Computed values

[r2SCAN + SOC] ScOsB2 [Pnma], r2SCAN structure, axes b < a < c: product of bulk resistivity and electron mean free path for current along a, with constant mean free path = 39.0 ×10⁻¹⁶ Ω m², ρ₀λ product along b (constant mean free path approximation) = 38.5 ×10⁻¹⁶ Ω m², resistivity–mean free path product for transport along c, constant-λ approximation = 44.0 ×10⁻¹⁶ Ω m², ρ_0λ from the directionally averaged conductivity in the constant-mean-free-path approximation = 40.3 ×10⁻¹⁶ Ω m²
[HSE06] rhombohedral AgSbTe₂, after r2SCAN structural relaxation (remark: without dispersion, so weakly bound layers or chains may lie too far apart; the lattice has imaginary phonons at 295 K in one or more functionals): product of bulk resistivity and electron mean free path for current along a, with constant mean free path = 137 ×10⁻¹⁶ Ω m², resistivity–mean free path product for transport along c, constant-λ approximation = 139 ×10⁻¹⁶ Ω m², ρ_0λ from the directionally averaged conductivity in the constant-mean-free-path approximation = 137 ×10⁻¹⁶ Ω m²
[r²SCAN] CrP₂ (chromium phosphide) [C2/m, No. 12], crystal structure from r²SCAN, cell edges b, c, a in order of increasing length: ρ_0λ from the directionally averaged conductivity in the constant-mean-free-path approximation = 36.6 ×10⁻¹⁶ Ω m²
[LAK] RhGa₃ intermetallic [Cmcm, No. 63], r2SCAN-relaxed structure, a < c < b: product of bulk resistivity and electron mean free path for current along a, with constant mean free path = 20.9 ×10⁻¹⁶ Ω m², ρ₀λ product along b (constant mean free path approximation) = 15.0 ×10⁻¹⁶ Ω m², resistivity–mean free path product for transport along c, constant-λ approximation = 14.8 ×10⁻¹⁶ Ω m², ρ_0λ from the directionally averaged conductivity in the constant-mean-free-path approximation = 16.5 ×10⁻¹⁶ Ω m²
[PBEsol] C14 Laves phase Na₂K, after r2SCAN structural relaxation (remark: a lower, magnetic state may exist): product of bulk resistivity and electron mean free path for current along a, with constant mean free path = 23.3 ×10⁻¹⁶ Ω m², resistivity–mean free path product for transport along c, constant-λ approximation = 22.4 ×10⁻¹⁶ Ω m², ρ_0λ from the directionally averaged conductivity in the constant-mean-free-path approximation = 23.0 ×10⁻¹⁶ Ω m²
[HSE06] sudburyite (PdSb), after r2SCAN structural relaxation: product of bulk resistivity and electron mean free path for current along a, with constant mean free path = 10.2 ×10⁻¹⁶ Ω m², resistivity–mean free path product for transport along c, constant-λ approximation = 10.4 ×10⁻¹⁶ Ω m², ρ_0λ from the directionally averaged conductivity in the constant-mean-free-path approximation = 10.3 ×10⁻¹⁶ Ω m²
[LAK] Li₂AgSn intermetallic [F4̄3m, No. 216], after r2SCAN structural relaxation: ρ₀ × λ, isotropic constant electron mean free path = 12.2 ×10⁻¹⁶ Ω m²
[r2SCAN + SOC] famatinite-type Cu₃AsSe₄, after r2SCAN structural relaxation: product of bulk resistivity and electron mean free path for current along a, with constant mean free path = 49.1 ×10⁻¹⁶ Ω m², resistivity–mean free path product for transport along c, constant-λ approximation = 60.7 ×10⁻¹⁶ Ω m², ρ_0λ from the directionally averaged conductivity in the constant-mean-free-path approximation = 52.4 ×10⁻¹⁶ Ω m²
[r2SCAN + SOC] Y₂B₃C₂ [Cmmm, No. 65], r2SCAN-relaxed structure, a < c < b: product of bulk resistivity and electron mean free path for current along a, with constant mean free path = 15.5 ×10⁻¹⁶ Ω m², ρ₀λ product along b (constant mean free path approximation) = 10.2 ×10⁻¹⁶ Ω m², resistivity–mean free path product for transport along c, constant-λ approximation = 17.5 ×10⁻¹⁶ Ω m², ρ_0λ from the directionally averaged conductivity in the constant-mean-free-path approximation = 13.7 ×10⁻¹⁶ Ω m²
[r²SCAN] L12 LaTl3 [Pm-3m], r2SCAN structure: ρ₀ × λ, isotropic constant electron mean free path = 13.2 ×10⁻¹⁶ Ω m²
[HSE06] SrAg₄Sb₂ (strontium silver antimonide) [R3̄m, No. 166], after r2SCAN structural relaxation: product of bulk resistivity and electron mean free path for current along a, with constant mean free path = 72.0 ×10⁻¹⁶ Ω m², resistivity–mean free path product for transport along c, constant-λ approximation = 89.7 ×10⁻¹⁶ Ω m², ρ_0λ from the directionally averaged conductivity in the constant-mean-free-path approximation = 77.1 ×10⁻¹⁶ Ω m²
[LAK] BaCd11 [I41/amd], r2SCAN structure: product of bulk resistivity and electron mean free path for current along a, with constant mean free path = 29.0 ×10⁻¹⁶ Ω m², resistivity–mean free path product for transport along c, constant-λ approximation = 35.1 ×10⁻¹⁶ Ω m², ρ_0λ from the directionally averaged conductivity in the constant-mean-free-path approximation = 30.8 ×10⁻¹⁶ Ω m²
[r²SCAN] CaPd2Ge2 [I4/mmm], r2SCAN structure: product of bulk resistivity and electron mean free path for current along a, with constant mean free path = 11.0 ×10⁻¹⁶ Ω m², resistivity–mean free path product for transport along c, constant-λ approximation = 11.6 ×10⁻¹⁶ Ω m², ρ_0λ from the directionally averaged conductivity in the constant-mean-free-path approximation = 11.2 ×10⁻¹⁶ Ω m²
[r²SCAN] Ca2Cu6P5 [I4/mmm], r2SCAN structure: product of bulk resistivity and electron mean free path for current along a, with constant mean free path = 26.1 ×10⁻¹⁶ Ω m², resistivity–mean free path product for transport along c, constant-λ approximation = 49.5 ×10⁻¹⁶ Ω m², ρ_0λ from the directionally averaged conductivity in the constant-mean-free-path approximation = 31.0 ×10⁻¹⁶ Ω m²
[PBEsol] YAu₂Si₂ (yttrium gold silicide) [I4/mmm, No. 139], after r2SCAN structural relaxation: product of bulk resistivity and electron mean free path for current along a, with constant mean free path = 17.7 ×10⁻¹⁶ Ω m², resistivity–mean free path product for transport along c, constant-λ approximation = 14.9 ×10⁻¹⁶ Ω m², ρ_0λ from the directionally averaged conductivity in the constant-mean-free-path approximation = 16.7 ×10⁻¹⁶ Ω m²
[r²SCAN] LiLaBi₂ intermetallic [P4/nmm, No. 129], after r2SCAN structural relaxation (remark: without dispersion, so weakly bound layers or chains may lie too far apart): product of bulk resistivity and electron mean free path for current along a, with constant mean free path = 19.8 ×10⁻¹⁶ Ω m², resistivity–mean free path product for transport along c, constant-λ approximation = 139 ×10⁻¹⁶ Ω m², ρ_0λ from the directionally averaged conductivity in the constant-mean-free-path approximation = 27.7 ×10⁻¹⁶ Ω m²